* the reaction CHCHC* → CCHC* + H* on Rh(111) precovered with 4.0 I per nm², 1.01 nm² cell: optB88-vdW//rev-vdW-DF2 (remark: the same calculation in rev-vdW-DF2 missed its lab check on clean surfaces' barriers) activation barrier relative to the adsorbed reactant 0.92 eV, reverse reaction barrier with respect to separately adsorbed products 0.48 eV, transition-state energy relative to that on the clean surface, both referenced to the gas phase 0.65 eV
* CH3CH2CH2 adsorbed on Si-terminated NbSi2(10-12): rev-vdW-DF2 closest C(ads)–Si(surf) contact 1.93 Å, closest C(ads)–Nb(surf) contact 2.69 Å, closest H(ads)–Nb(surf) contact 2.14 Å, longest C-C bond length in the adsorbate 1.54 Å
* amorphous SiO2 with 4.1 OH per nm², reaction [CH3O3S]* + HfCl4 → Cl* + [CH3O3S]HfCl3 at a full inhibitor layer of methanesulfonic acid (bound by MeSO3H + OH* → CH3SO3* + H2O; 3.4 per nm²), 1.45 nm² cell, gas at 10 Pa: transition-state theory on optB88-vdW//r2SCAN+rVV10 (remark: not checked against measurements; one patch of a glass that a learned potential made; the slab has a lower form; with estimated vibrations) lg(r_net / s⁻¹) per site, competing pathways excluded, T = 150 °C -2.6, lg(r_net / s⁻¹) per site, competing pathways excluded, T = 250 °C -2.2, lg(r_net / s⁻¹) per site, competing pathways excluded, T = 350 °C -2.1
* subsurface interstitial O under the Ni/Si-terminated NiSi(111) surface, axes b < a < c, the most weakly bound atom of an adsorbed layer of 10.4 O atoms/nm² (8 per cell), with the others left on the surface, most stable site up to 2.15 Å deep: rev-vdW-DF2 (remark: the layer reconstructs the surface, and other reconstructions may be lower; metastable, as a structure with another adatom moved lies lower) O z-coordinate relative to the top atoms of the clean slab (positive towards vacuum) -0.68 Å, nearest-neighbor O–Si distance 1.62 Å, nearest-neighbor O–Ni distance 1.97 Å, shortest distance from this oxygen atom to another oxygen atom of the layer 2.61 Å, q_Bader(O) -1.38 e
* gas-phase reaction BCl2(NCO)⁻ → BCl(NCO) + Cl⁻: ωB97M-V//ωB97X-D3(BJ) (remark: not checked against measurements) dissociation energy at 0 K 2.02 eV
* free pair of neutral scandium and yttrium atoms, lowest-energy electronic solution found, classical scattering integral over the repulsive part of the pair potential, Sc impact on Y at rest, energy as E_lab: scalar-relativistic r2SCAN (remark: not checked against measurements) nuclear stopping power per unit atomic number density at 151 eV 278 eV Å², nuclear stopping power per unit atomic number density at 452 eV 505 eV Å², nuclear stopping power per unit atomic number density at 1506 eV 868 eV Å², nuclear stopping power per unit atomic number density at 4517 eV 1260 eV Å²
* dopant–vacancy pair (Mg on Ti, vacancy on O) at the 180° domain wall parallel to (100) in tetragonal PbTiO3, with a and b clamped to SrTiO3, charge 0, defect at (0.5, 0.5, 0.5) and (0.5, 0.5, 0) of the non-polar parent's cell, one defect per 65 Å² of wall: r2SCAN+rVV10 (remark: not checked against measurements; the defect partly reverses its neighbours) binding energy between defect and domain wall, Eb > 0 for attraction 0.061 eV, magnitude of the defect energy difference between the two domains 0.240 eV
* In-Zn-O in the amorphous phase (In:Zn at. ratio 1:2), In atom (bonded to 4 O; 3.23 Å from the defect) at interstitial H (charge +1; as a hydroxyl; nearest metals Zn at 2.4 Å, Zn at 2.6 Å, Zn at 2.6 Å, In at 2.7 Å and In at 2.8 Å): r2SCAN (remark: such values missed their lab check, which had only other elements; a learned potential made the glass) ¹¹⁵In NMR quadrupolar coupling parameter C_Q 187 MHz, quadrupole asymmetry parameter η 0.64